Simulation summary

formula	space group	system	theory	result
NaFe3Pt2O9	P63/mcm	-	r2SCAN+U	ΔHf -1.30 eV atom⁻¹
RuOs2Ir	Amm2	-	r²SCAN	ΔHf -0.04 eV atom⁻¹
NaSbN2	#33	-	r²SCAN	theoretical density 4.59 g cm⁻³; E_coh per atom 3.23 eV atom⁻¹
SrNb	#129	-	r²SCAN	average volume per atom 37.6 Å³/atom
CaNb6Ga	I4/mmm	-	r²SCAN	theoretical density 6.98 g cm⁻³; E_compound − E_competing phases 61 meV per atom; E_coh per atom 5.53 eV atom⁻¹; electronic DOS g(EF) 1.08 per eV per atom
LuReN3	Pnma	compare: mixture	LDA against the same mixture relaxed again	E(compound) − E(competing-phase mixture) in DFT-LDA -96 meV per atom
Ca4HfAs4	#2	-	r²SCAN	average volume per atom 26.0 Å³/atom
Cr2SnTe5	#156	-	r2SCAN+rVV10	theoretical density 6.40 g cm⁻³; E_compound − E_competing phases 53 meV per atom; E_coh per atom 3.24 eV atom⁻¹; electronic DOS g(EF) 0.32 per eV per atom